| Crystal | Space group | Case | Method | Remark | Result |
|---|---|---|---|---|---|
| Si2N2O in the amorphous state | - | reaction Si-O + HCl → Si-Cl + H-O of one molecule with one Si-O bond, 3-bond average, typical sites | rev-vdW-DF2 on r2SCAN+rVV10 geometries | the same calculation in r2SCAN+rVV10 missed its lab check on reaction energies; a learned potential made the glass; many such bonds gave no path; at some sites the attacked bond doesn't fully break | net reaction energy E_rxn (reference: molecule in vacuum and empty glass matrix, negative values favorable) 1.37 eV |
| zinc-blende aluminum phosphide | F-43m | antimony-for-phosphorus substitution (Sb_P), charge state q = 0 | DFT (PBEsol) | - | diagonal element of the isotropic on-site force-constant matrix of Sb 11.4 eV/Å² |